Simulation summary

[GGA-PBEsol] defect chalcopyrite CdGa₂Se₄: lowest optical phonon frequency at Γ (imaginary shown as negative) = 63.57 cm^-1, directionally averaged lattice thermal conductivity κ_L at 300 K = 4.495 W/(m K), basal-plane (⊥ c) lattice thermal conductivity at T = 300 K = 4.182 W/(m K), lattice thermal conductivity in the c direction at 300 K = 5.121 W/(m K), isotopically pure lattice thermal conductivity κ_pure at 300 K, averaged over x, y and z = 4.582 W/(m K)
[GGA-PBEsol] cubic HfNiSi (hafnium nickel silicide) [#216], P = 4 GPa: lowest optical phonon frequency at Γ (imaginary shown as negative) = 254.8 cm^-1, directionally averaged lattice thermal conductivity κ_L at 300 K = 37.41 W/(m K), isotopically pure lattice thermal conductivity κ_pure at 300 K, averaged over x, y and z = 38.04 W/(m K)